Relaxed structures from a DFT study of these cases:
- bis(ethylcyclopentadienyl)ruthenium adsorbed on a full inhibitor layer of 1-hexene (bound by BuCHCH2 → C6H11* + ½ H2; 2.7 per nm²) on bare Cu(111)
- the reaction Ru(EtCp)2 → C14H17Ru* + H* (by C-H scission; Ru(EtCp)2 = bis(ethylcyclopentadienyl)ruthenium) at a full inhibitor layer of 1-hexene (bound by BuCHCH2 → C6H11* + ½ H2; 2.7 per nm²) on bare Cu(111)
- bis(ethylcyclopentadienyl)ruthenium adsorbed on a full inhibitor layer of 1-hexene (bound by BuCHCH2 → C6H11* + ½ H2; 2.7 per nm²), less one molecule per cell, on bare Cu(111)
- the reaction Ru(EtCp)2 → C14H17Ru* + H* (by C-H scission; Ru(EtCp)2 = bis(ethylcyclopentadienyl)ruthenium) at a full inhibitor layer of 1-hexene (bound by BuCHCH2 → C6H11* + ½ H2; 2.7 per nm²), less one molecule per cell, on bare Cu(111)
- the reaction Ru(EtCp)2 → Ru(EtCp)* + EtCp* (Ru(EtCp)2 = bis(ethylcyclopentadienyl)ruthenium) at a full inhibitor layer of 1-hexene (bound by BuCHCH2 → C6H11* + ½ H2; 2.7 per nm²), less one molecule per cell, on bare Cu(111)

They can include metastable forms and reference structures, such as a clean host or a free molecule. Learned potentials proposed many of the starting structures, and made any amorphous part.

A slab (C38Cu108H62Ru), relaxed in r2SCAN+rVV10 with the first 54 atoms held:
209
Lattice="13.0813 0 0 -6.5407 11.3288 0 0 0 30" pbc="T T F"
Cu 2.907 0 6
Cu 7.267 0 6
Cu 11.628 0 6
Cu 0.727 1.259 6
Cu 5.087 1.259 6
Cu 9.448 1.259 6
Cu -1.454 2.518 6
Cu 2.907 2.518 6
Cu 7.267 2.518 6
Cu 0.727 3.776 6
Cu 5.087 3.776 6
Cu 9.448 3.776 6
Cu -1.454 5.035 6
Cu 2.907 5.035 6
Cu 7.267 5.035 6
Cu -3.634 6.294 6
Cu 0.727 6.294 6
Cu 5.087 6.294 6
Cu -1.454 7.553 6
Cu 2.907 7.553 6
Cu 7.267 7.553 6
Cu -3.634 8.811 6
Cu 0.727 8.811 6
Cu 5.087 8.811 6
Cu -5.814 10.07 6
Cu -1.453 10.07 6
Cu 2.907 10.07 6
Cu 1.454 0 8.056
Cu 5.814 0 8.056
Cu 10.174 0 8.056
Cu -0.727 1.259 8.056
Cu 3.634 1.259 8.056
Cu 7.994 1.259 8.056
Cu 1.454 2.518 8.056
Cu 5.814 2.518 8.056
Cu 10.174 2.518 8.056
Cu -0.727 3.776 8.056
Cu 3.634 3.776 8.056
Cu 7.994 3.776 8.056
Cu -2.907 5.035 8.056
Cu 1.454 5.035 8.056
Cu 5.814 5.035 8.056
Cu -0.727 6.294 8.056
Cu 3.634 6.294 8.056
Cu 7.994 6.294 8.056
Cu -2.907 7.553 8.056
Cu 1.454 7.553 8.056
Cu 5.814 7.553 8.056
Cu -5.087 8.811 8.056
Cu -0.727 8.811 8.056
Cu 3.634 8.811 8.056
Cu -2.907 10.07 8.056
Cu 1.454 10.07 8.056
Cu 5.814 10.07 8.056
Cu 6.538 1.234 10.091
Cu 10.914 1.241 10.102
Cu 2.167 1.261 10.114
Cu -0.012 2.5 10.051
Cu 4.324 2.503 10.1
Cu 8.728 2.509 10.113
Cu 10.871 3.747 10.128
Cu 6.543 3.768 10.083
Cu -0.005 5.017 10.072
Cu 4.335 5.029 10.09
Cu -2.19 6.277 10.067
Cu 2.178 6.263 10.101
Cu 6.536 6.257 10.086
Cu 4.356 7.547 10.07
Cu -4.361 7.557 10.104
Cu -0.006 7.572 10.103
Cu -2.207 8.799 10.103
Cu 2.155 8.796 10.104
Cu 6.548 8.813 10.101
Cu 0.017 10.061 10.143
Cu 4.373 10.089 10.092
Cu -2.19 11.306 10.073
Cu 2.154 11.32 10.102
Cu 2.189 3.765 10.166
Cu 8.699 5.002 10.156
Cu -4.381 10.039 10.153
Cu 6.53 11.3 10.168
Cu 5.07 3.761 12.038
Cu 2.908 0.002 12.091
Cu 5.064 1.244 12.07
Cu 9.455 1.227 12.097
Cu 0.722 1.259 12.121
Cu 7.249 2.502 12.077
Cu 0.671 3.777 12.105
Cu -1.475 5.046 12.088
Cu -3.628 6.3 12.088
Cu 0.702 6.271 12.076
Cu 5.055 6.302 12.092
Cu -1.453 7.522 12.095
Cu 2.909 7.543 12.091
Cu 7.246 7.514 12.058
Cu 5.076 8.802 12.07
Cu 2.924 10.042 12.05
Cu -1.476 10.063 12.073
Cu 11.631 2.502 12.156
Cu 7.198 5.052 12.231
Cu 7.266 0.038 12.252
Cu 11.582 0.026 12.338
Cu 2.899 2.481 12.31
Cu 9.47 3.737 12.28
Cu 2.908 5.071 12.275
Cu -3.593 8.756 12.289
Cu 0.732 8.756 12.281
Cu 7.24 10.056 12.277
H 0.012 2.514 13.031
H 7.449 2.74 14.2
C 7.242 0.054 14.323
C 11.103 0.424 14.273
C 7.927 3.725 14.261
H -1.146 4.566 14.344
C 7.078 4.862 14.281
H 2.966 9.712 14.349
H -0.86 9.915 14.334
C 0.227 10.039 14.345
H 10.04 0.656 14.405
C 2.357 3.795 14.408
C 9.323 3.753 14.421
H 1.267 3.876 14.385
C 3.053 5.035 14.35
H -3.324 5.85 14.385
H 6.886 7.651 14.388
C -3.57 8.671 14.369
C 0.997 8.87 14.423
C -4.435 9.794 14.387
C 7.243 9.774 14.411
H -3.959 10.779 14.396
C 2.851 2.486 14.491
H 6.036 4.693 14.528
H 5.44 8.612 14.534
H 6.522 0.806 14.622
H 4.486 1.137 14.589
H 4.978 2.817 14.6
H 2.471 5.903 14.646
H 4.668 10.722 14.631
H 8.241 0.232 14.708
H 2.087 1.736 14.698
H 9.781 2.799 14.659
H 4.081 5.069 14.696
H 7.487 5.768 14.713
H -3.981 7.724 14.703
H 0.454 7.965 14.662
H 2.943 7.994 14.656
H -2.549 8.834 14.693
H 6.781 10.723 14.656
H -1.372 2.396 14.936
H -1.231 6.958 14.9
C 6.486 8.555 14.87
C 2.424 8.931 14.898
C 4.223 2.123 14.995
C 9.95 4.979 15.032
H -0.116 1.218 15.125
C 11.883 1.358 15.212
C -1.639 4.891 15.276
C -1.051 6.224 15.692
H 0.027 6.155 15.853
H -1.431 4.12 16.023
H 9.442 5.205 15.986
H 4.733 7.101 16.393
C 6.492 8.371 16.392
C 2.561 9.209 16.403
C 4.338 2.065 16.526
H 6.251 6.214 16.522
C 11.461 1.086 16.626
H -1.503 6.608 16.611
H 3.623 9.341 16.635
H 2.082 10.165 16.634
H 9.358 1.865 16.708
H 7.528 8.336 16.748
H 5.284 1.571 16.777
H 5.087 4.074 16.818
C 5.735 7.125 16.833
H 6.036 9.255 16.844
H 3.541 1.42 16.915
H 3.338 3.937 17.007
H 2.397 7.133 17.03
C 10.162 1.323 17.187
C 4.288 3.43 17.195
H 0.887 8.041 17.15
C 1.969 8.111 17.276
H -6.404 11.322 17.47
C 12.198 0.327 17.592
H 0.367 4.328 17.557
H 5.62 7.088 17.918
H -2.203 5.013 18.094
H 4.414 3.345 18.275
H 2.168 8.302 18.333
C -0.213 4.024 18.417
C 10.095 0.697 18.469
Ru 11.647 2.217 18.521
C 11.357 0.076 18.721
H 2.08 2.453 18.664
C -1.566 4.389 18.701
H 9.241 0.692 19.129
C 0.264 3.189 19.479
C 1.65 2.659 19.647
H 5.085 10.849 19.606
C -1.931 3.791 19.945
H 2.637 4.582 19.865
H 1.609 1.705 20.18
C -0.805 3.056 20.424
C 2.54 3.642 20.412
H 10.193 3.881 20.435
H 3.54 3.232 20.566
H -0.759 2.487 21.341
H 2.112 3.868 21.39

A slab (C38Cu108H62Ru), relaxed in r2SCAN+rVV10 with the first 54 atoms held:
209
Lattice="13.0813 0 0 -6.5407 11.3288 0 0 0 30" pbc="T T F"
Cu 2.907 0 6
Cu 7.267 0 6
Cu 11.628 0 6
Cu 0.727 1.259 6
Cu 5.087 1.259 6
Cu 9.448 1.259 6
Cu -1.454 2.518 6
Cu 2.907 2.518 6
Cu 7.267 2.518 6
Cu 0.727 3.776 6
Cu 5.087 3.776 6
Cu 9.448 3.776 6
Cu -1.454 5.035 6
Cu 2.907 5.035 6
Cu 7.267 5.035 6
Cu -3.634 6.294 6
Cu 0.727 6.294 6
Cu 5.087 6.294 6
Cu -1.454 7.553 6
Cu 2.907 7.553 6
Cu 7.267 7.553 6
Cu -3.634 8.811 6
Cu 0.727 8.811 6
Cu 5.087 8.811 6
Cu -5.814 10.07 6
Cu -1.453 10.07 6
Cu 2.907 10.07 6
Cu 1.454 0 8.056
Cu 5.814 0 8.056
Cu 10.174 0 8.056
Cu -0.727 1.259 8.056
Cu 3.634 1.259 8.056
Cu 7.994 1.259 8.056
Cu 1.454 2.518 8.056
Cu 5.814 2.518 8.056
Cu 10.174 2.518 8.056
Cu -0.727 3.776 8.056
Cu 3.634 3.776 8.056
Cu 7.994 3.776 8.056
Cu -2.907 5.035 8.056
Cu 1.454 5.035 8.056
Cu 5.814 5.035 8.056
Cu -0.727 6.294 8.056
Cu 3.634 6.294 8.056
Cu 7.994 6.294 8.056
Cu -2.907 7.553 8.056
Cu 1.454 7.553 8.056
Cu 5.814 7.553 8.056
Cu -5.087 8.811 8.056
Cu -0.727 8.811 8.056
Cu 3.634 8.811 8.056
Cu -2.907 10.07 8.056
Cu 1.454 10.07 8.056
Cu 5.814 10.07 8.056
Cu 6.539 1.236 10.082
Cu 10.903 1.246 10.077
Cu 2.178 1.267 10.099
Cu -0.029 2.518 10.104
Cu 4.327 2.513 10.106
Cu 8.731 2.535 10.107
Cu 6.539 3.772 10.072
Cu -0.007 5.027 10.051
Cu 4.338 5.027 10.081
Cu 8.708 5.01 10.148
Cu -2.173 6.268 10.085
Cu 2.165 6.251 10.122
Cu 6.543 6.253 10.091
Cu 4.354 7.543 10.066
Cu -4.352 7.562 10.094
Cu 0.006 7.555 10.122
Cu -2.2 8.801 10.093
Cu 2.149 8.792 10.099
Cu 6.55 8.809 10.108
Cu -4.387 10.047 10.145
Cu 4.368 10.083 10.082
Cu -2.188 11.306 10.071
Cu 2.155 11.322 10.088
Cu 6.544 11.29 10.123
Cu 10.888 3.747 10.187
Cu 2.179 3.759 10.178
Cu 0.017 10.057 10.151
Cu 5.089 3.762 12.049
Cu 2.919 10.049 12.037
Cu 2.909 0.008 12.085
Cu 0.73 1.247 12.064
Cu 5.066 1.251 12.066
Cu 9.423 1.256 12.059
Cu 7.252 2.511 12.056
Cu 0.65 3.772 12.125
Cu -3.62 6.327 12.074
Cu 5.068 6.315 12.082
Cu 2.897 7.542 12.087
Cu 7.265 7.503 12.055
Cu -1.468 7.551 12.088
Cu 5.063 8.796 12.074
Cu -1.474 10.07 12.082
Cu 7.275 0.041 12.234
Cu -1.454 5.029 12.166
Cu 7.198 5.023 12.234
Cu 2.963 5.054 12.244
Cu 0.706 6.267 12.15
Cu 5.061 11.326 12.174
Cu 11.607 2.404 12.268
Cu 2.874 2.467 12.326
Cu 9.469 3.816 12.316
Cu -3.611 8.813 12.263
Cu 0.727 8.761 12.309
Cu 7.213 10.039 12.31
H -0.041 5.047 13.119
C 11.207 1.208 14.012
H 11.147 0.112 14.159
C 7.207 4.585 14.242
C 7.4 0.058 14.293
H 10.193 1.523 14.292
C 8.372 3.742 14.339
C 3.299 4.843 14.282
C -3.758 9.123 14.291
H 3.009 9.531 14.334
H 8.201 2.664 14.356
C 2.525 3.648 14.351
H 1.443 3.785 14.353
C -4.88 10.015 14.393
H -0.811 10.043 14.364
C 0.28 10.087 14.361
H -4.642 11.077 14.425
C 2.967 2.324 14.476
H 5.114 2.492 14.494
H 6.281 4.104 14.544
C 9.682 4.192 14.488
H 9.309 6.299 14.52
H 7.005 7.529 14.468
H 5.365 8.131 14.488
C 0.965 8.867 14.473
C 6.856 9.675 14.489
H 8.429 0.164 14.627
H 6.759 0.877 14.595
H 4.34 4.794 14.585
H 2.798 5.745 14.623
H -2.82 9.545 14.643
H 2.175 1.625 14.728
H 10.429 3.45 14.729
H 7.306 5.574 14.68
H 0.355 8.006 14.739
H -3.919 8.123 14.674
H 6.181 10.487 14.728
H -2.089 5.879 14.751
H 2.832 7.866 14.821
H 4.506 0.898 14.875
H 0.115 1.36 14.878
C 6.368 8.314 14.899
C 4.318 1.967 15.039
H -0.802 2.835 14.997
C -3.11 5.572 15.005
C 2.395 8.862 14.959
C -0.89 1.747 15.076
H 0.825 5.698 15.635
H -0.502 4.623 16.093
H 4.603 6.8 16.427
C 6.297 8.151 16.424
C 2.555 9.296 16.424
C 11.756 1.329 16.45
C 4.433 2.283 16.535
C 0.302 5.25 16.483
C 9.786 5.624 16.53
H 6.159 5.977 16.501
H 2.166 10.311 16.544
H 6.593 2.476 16.605
H 3.624 9.356 16.65
H 4.232 3.349 16.687
H 9.839 2.453 16.768
H 1.743 3.667 16.759
H 8.75 5.36 16.771
C 5.612 6.857 16.846
H -1.941 7.293 16.839
H -3.633 7.756 16.808
H 7.307 8.206 16.842
H 5.749 9.002 16.836
H 6.009 0.857 16.989
H -2.67 4.843 16.976
H -6.331 11.134 17.014
H 3.643 1.742 17.069
C 10.544 1.712 17.117
C 5.796 1.922 17.11
H -0.154 6.061 17.051
C -2.944 6.977 17.136
C 12.361 0.303 17.247
H 2.238 7.339 17.303
H 0.79 8.347 17.259
C 1.243 4.435 17.355
C 1.871 8.364 17.413
H 2.042 5.084 17.737
H 5.525 6.791 17.933
H 5.853 2.157 18.175
H -2.978 6.944 18.227
C 10.4 0.917 18.294
C 11.526 0.044 18.377
H 2.057 8.677 18.442
Ru -0.857 2.096 18.47
C 0.564 3.778 18.512
H -1.297 4.986 18.828
H 9.581 0.966 18.995
H 2.009 2.158 19.05
C -0.66 4.173 19.14
H 5.171 10.645 19.152
C 1.086 2.677 19.263
C 0.198 2.402 20.346
C -0.886 3.327 20.268
H -1.724 3.382 20.945
H 0.323 1.631 21.091

A slab (C24Cu108H44), relaxed in r2SCAN+rVV10 with the first 54 atoms held:
176
Lattice="13.0813 0 0 -6.5407 11.3288 0 0 0 25" pbc="T T F"
Cu 2.907 0 6
Cu 7.267 0 6
Cu 11.628 0 6
Cu 0.727 1.259 6
Cu 5.087 1.259 6
Cu 9.448 1.259 6
Cu -1.454 2.518 6
Cu 2.907 2.518 6
Cu 7.267 2.518 6
Cu 0.727 3.776 6
Cu 5.087 3.776 6
Cu 9.448 3.776 6
Cu -1.454 5.035 6
Cu 2.907 5.035 6
Cu 7.267 5.035 6
Cu -3.634 6.294 6
Cu 0.727 6.294 6
Cu 5.087 6.294 6
Cu -1.454 7.553 6
Cu 2.907 7.553 6
Cu 7.267 7.553 6
Cu -3.634 8.811 6
Cu 0.727 8.811 6
Cu 5.087 8.811 6
Cu -5.814 10.07 6
Cu -1.453 10.07 6
Cu 2.907 10.07 6
Cu 1.454 0 8.056
Cu 5.814 0 8.056
Cu 10.174 0 8.056
Cu -0.727 1.259 8.056
Cu 3.634 1.259 8.056
Cu 7.994 1.259 8.056
Cu 1.454 2.518 8.056
Cu 5.814 2.518 8.056
Cu 10.174 2.518 8.056
Cu -0.727 3.776 8.056
Cu 3.634 3.776 8.056
Cu 7.994 3.776 8.056
Cu -2.907 5.035 8.056
Cu 1.454 5.035 8.056
Cu 5.814 5.035 8.056
Cu -0.727 6.294 8.056
Cu 3.634 6.294 8.056
Cu 7.994 6.294 8.056
Cu -2.907 7.553 8.056
Cu 1.454 7.553 8.056
Cu 5.814 7.553 8.056
Cu -5.087 8.811 8.056
Cu -0.727 8.811 8.056
Cu 3.634 8.811 8.056
Cu -2.907 10.07 8.056
Cu 1.454 10.07 8.056
Cu 5.814 10.07 8.056
Cu 6.535 1.233 10.09
Cu 10.9 1.24 10.077
Cu 2.174 1.264 10.107
Cu -0.009 2.51 10.076
Cu 4.327 2.508 10.103
Cu 8.724 2.516 10.111
Cu 6.542 3.774 10.092
Cu 10.866 3.762 10.118
Cu -0.003 5.023 10.076
Cu 4.332 5.027 10.101
Cu -2.186 6.278 10.072
Cu 2.177 6.266 10.103
Cu 6.539 6.254 10.091
Cu 4.357 7.542 10.076
Cu -4.361 7.552 10.094
Cu -0.001 7.569 10.103
Cu -2.205 8.798 10.103
Cu 2.152 8.796 10.115
Cu 6.549 8.813 10.115
Cu 0.015 10.06 10.149
Cu 4.359 10.061 10.069
Cu -2.191 11.308 10.076
Cu 2.147 11.316 10.101
Cu 6.556 11.292 10.109
Cu 2.192 3.765 10.159
Cu 8.703 5 10.155
Cu -4.381 10.038 10.157
Cu 2.906 0.004 12.093
Cu 9.463 1.22 12.09
Cu 0.689 1.253 12.085
Cu 5.058 1.252 12.075
Cu 7.249 2.503 12.073
Cu 11.625 2.48 12.118
Cu 0.669 3.763 12.102
Cu 5.081 3.764 12.055
Cu -1.455 5.024 12.1
Cu -3.618 6.299 12.078
Cu 0.699 6.278 12.086
Cu 5.065 6.299 12.098
Cu -1.453 7.523 12.092
Cu 2.91 7.547 12.101
Cu 7.249 7.516 12.061
Cu 5.07 8.799 12.092
Cu -1.481 10.065 12.079
Cu 2.94 10.059 12.072
Cu 5.072 11.317 12.119
Cu 7.271 0.044 12.255
Cu 2.864 2.469 12.3
Cu 9.482 3.724 12.293
Cu 2.906 5.075 12.269
Cu 7.23 5.055 12.26
Cu -3.613 8.759 12.273
Cu 0.731 8.764 12.294
Cu 7.22 10.078 12.311
C 7.285 0.12 14.331
H 7.719 2.826 14.329
H 1.139 3.836 14.29
C 2.234 3.792 14.34
C 8.239 3.787 14.346
C 7.407 4.952 14.305
C -3.744 8.753 14.334
H -0.894 10.075 14.33
C 0.198 10.138 14.35
C 2.792 2.501 14.433
C 9.632 3.739 14.449
C 2.901 5.042 14.352
H 6.695 7.804 14.44
C 0.904 8.922 14.433
C -4.592 9.904 14.386
H -4.084 10.872 14.384
H 4.9 2.943 14.547
H -2.973 5.843 14.478
H 2.906 9.706 14.452
C 7.093 9.922 14.475
H 6.609 0.922 14.604
H 10.056 2.755 14.65
H 6.382 4.803 14.637
H 2.293 5.9 14.62
H 5.273 8.793 14.647
H 8.304 0.259 14.678
H 2.064 1.723 14.663
H -1.594 4.789 14.66
H 3.922 5.085 14.72
H 7.844 5.874 14.684
H -4.166 7.815 14.686
H 2.822 7.985 14.722
H 0.299 8.052 14.688
H -2.722 8.905 14.67
H 6.644 10.886 14.71
H 4.491 1.267 14.834
C 6.328 8.711 14.942
C 4.159 2.294 15.037
C -2.646 4.907 14.954
C 2.318 8.929 14.963
C 4.192 2.547 16.549
C -2.719 5.076 16.476
H 6.176 6.346 16.474
H -2.128 7.162 16.492
H 4.649 7.224 16.54
C 6.403 8.5 16.46
C 2.391 9.167 16.48
H 6.299 3.047 16.657
H 3.831 3.562 16.746
H -0.786 6.03 16.672
H 1.907 10.121 16.715
H 9.322 5.253 16.768
H 7.455 8.463 16.764
H 3.444 9.272 16.762
C -1.828 6.215 16.95
C 5.685 7.228 16.892
H 5.952 1.347 16.969
H 3.485 1.868 17.038
H 10.664 4.137 16.953
H 2.189 7.079 17.041
H 5.969 9.372 16.961
C 5.587 2.364 17.131
H 0.678 7.987 17.099
C 1.75 8.05 17.291
H -1.868 6.34 18.033
H 5.669 7.118 17.978
H 5.604 2.56 18.204
H 1.885 8.21 18.363

A slab (C32Cu108H51Ru), relaxed in r2SCAN+rVV10 with the first 54 atoms held:
192
Lattice="13.0813 0 0 -6.5407 11.3288 0 0 0 27.5" pbc="T T F"
Cu 2.907 0 6
Cu 7.267 0 6
Cu 11.628 0 6
Cu 0.727 1.259 6
Cu 5.087 1.259 6
Cu 9.448 1.259 6
Cu -1.454 2.518 6
Cu 2.907 2.518 6
Cu 7.267 2.518 6
Cu 0.727 3.776 6
Cu 5.087 3.776 6
Cu 9.448 3.776 6
Cu -1.454 5.035 6
Cu 2.907 5.035 6
Cu 7.267 5.035 6
Cu -3.634 6.294 6
Cu 0.727 6.294 6
Cu 5.087 6.294 6
Cu -1.454 7.553 6
Cu 2.907 7.553 6
Cu 7.267 7.553 6
Cu -3.634 8.811 6
Cu 0.727 8.811 6
Cu 5.087 8.811 6
Cu -5.814 10.07 6
Cu -1.453 10.07 6
Cu 2.907 10.07 6
Cu 1.454 0 8.055
Cu 5.814 0 8.055
Cu 10.174 0 8.055
Cu -0.727 1.259 8.055
Cu 3.634 1.259 8.055
Cu 7.994 1.259 8.055
Cu 1.454 2.518 8.055
Cu 5.814 2.518 8.055
Cu 10.174 2.518 8.055
Cu -0.727 3.776 8.055
Cu 3.634 3.776 8.055
Cu 7.994 3.776 8.055
Cu -2.907 5.035 8.055
Cu 1.454 5.035 8.055
Cu 5.814 5.035 8.055
Cu -0.727 6.294 8.055
Cu 3.634 6.294 8.055
Cu 7.994 6.294 8.055
Cu -2.907 7.553 8.055
Cu 1.454 7.553 8.055
Cu 5.814 7.553 8.055
Cu -5.087 8.811 8.055
Cu -0.727 8.811 8.055
Cu 3.634 8.811 8.055
Cu -2.907 10.07 8.055
Cu 1.454 10.07 8.055
Cu 5.814 10.07 8.055
Cu 2.171 1.244 10.083
Cu 6.541 1.23 10.098
Cu 10.9 1.24 10.08
Cu -0.014 2.514 10.083
Cu 4.355 2.506 10.075
Cu 8.723 2.518 10.117
Cu 2.17 3.765 10.099
Cu 6.538 3.773 10.104
Cu 10.864 3.762 10.117
Cu -0.008 5.025 10.085
Cu 4.352 5.027 10.08
Cu -2.187 6.279 10.071
Cu 2.171 6.284 10.085
Cu 6.541 6.26 10.092
Cu 4.359 7.545 10.08
Cu 0 7.566 10.109
Cu 8.72 7.552 10.095
Cu -2.205 8.799 10.109
Cu 2.153 8.801 10.123
Cu 6.549 8.817 10.122
Cu 4.358 10.062 10.074
Cu -2.185 11.307 10.081
Cu 2.149 11.318 10.107
Cu 6.553 11.294 10.115
Cu 8.699 5.002 10.158
Cu -4.379 10.036 10.166
Cu 0.017 10.057 10.155
Cu 2.907 0.028 12.102
Cu 9.467 1.223 12.098
Cu 0.716 1.267 12.088
Cu 5.054 1.268 12.094
Cu 2.893 2.515 12.126
Cu 7.248 2.507 12.082
Cu 11.633 2.486 12.112
Cu 0.716 3.766 12.139
Cu 5.042 3.765 12.093
Cu -1.444 5.019 12.096
Cu 2.899 5.03 12.128
Cu -3.616 6.297 12.08
Cu 0.728 6.263 12.111
Cu 5.05 6.287 12.11
Cu -1.449 7.513 12.092
Cu 2.906 7.523 12.112
Cu 7.245 7.515 12.067
Cu 5.067 8.795 12.099
Cu -1.486 10.068 12.085
Cu 2.939 10.055 12.083
Cu 5.077 11.322 12.127
Cu 7.211 5.053 12.248
Cu 7.271 0.042 12.265
Cu 9.487 3.734 12.302
Cu -3.619 8.758 12.274
Cu 0.726 8.752 12.304
Cu 7.221 10.088 12.324
C 7.228 0.068 14.341
H 7.653 2.843 14.324
C 8.143 3.821 14.342
C 7.284 4.959 14.303
C -3.8 8.756 14.33
H -0.957 10.035 14.309
C 9.542 3.818 14.448
C -4.618 9.929 14.394
C 0.136 10.087 14.351
H -4.084 10.884 14.381
H -3.125 5.938 14.469
H 6.589 7.878 14.459
C 0.821 8.862 14.452
H 2.848 9.575 14.481
C 7.071 9.98 14.501
H 6.543 0.865 14.61
H 4.984 2.579 14.64
H -0.136 3.539 14.631
H 6.25 4.787 14.59
H 8.241 0.203 14.71
H 9.991 2.853 14.68
H -1.731 4.935 14.747
H 7.688 5.895 14.679
H -4.249 7.832 14.683
H 0.191 8.004 14.683
H -2.775 8.879 14.672
H 5.219 8.92 14.738
H 6.639 10.956 14.713
H 2.695 7.862 14.793
H 1.684 1.564 14.855
C 0.905 3.666 14.894
C 1.872 2.616 15.016
C -2.8 5.019 14.978
C 2.227 8.833 15.005
C 6.28 8.792 14.987
C 1.558 4.899 15.217
H 1.102 5.878 15.206
C 3.124 3.189 15.419
C 2.92 4.604 15.532
H 4.2 1.38 15.648
C 4.414 2.452 15.577
H 3.675 5.329 15.803
H -0.865 1.61 15.952
C -2.967 5.2 16.491
H 6.107 6.415 16.468
H -2.219 7.234 16.549
C 6.418 8.559 16.498
C 2.288 9.116 16.516
H 11.379 0.187 16.588
H 5.492 3.962 16.714
H 9.069 5.442 16.713
H 4.627 7.352 16.686
H 1.794 10.072 16.718
H 6.213 2.355 16.782
C 5.263 2.895 16.762
H 7.481 8.489 16.753
H 3.338 9.244 16.802
C 11.83 1.144 16.861
Ru 1.603 3.559 16.946
H -0.991 5.998 16.86
C 5.687 7.302 16.95
H 10.313 4.24 16.98
C -2.036 6.273 17.038
H 6.03 9.433 17.031
H 0.598 7.896 17.13
H 2.144 7.052 17.191
H 11.033 1.781 17.251
C 1.659 8.017 17.362
H 0.616 0.265 17.487
H 4.736 2.711 17.699
C -0.137 0.952 17.886
H 5.754 7.161 18.03
H -1.048 3.785 18.139
H -2.167 6.416 18.113
C 0.549 2.22 18.295
C -0.031 3.527 18.388
H 1.739 8.246 18.427
C 1.916 2.34 18.715
H 12.532 0.468 18.781
H 2.626 1.526 18.76
C 0.967 4.44 18.845
C 2.174 3.704 19.05
H 0.832 5.499 19.003
H 3.114 4.11 19.393
